Formula & Symmetry & Method & Remark & Result \\
\hline
AuCs$_2$F$_4$ & I4/mmm & optB88-vdW & - & electronic density of states near the Fermi level (within about 0.2 eV) 0.412 states/eV per atom \\
LuYLa$_2$O$_6$ & P3m1 & PBE & without LO-TO splitting & maximum zone-center phonon frequency (no LO-TO splitting) 526 cm^-1 \\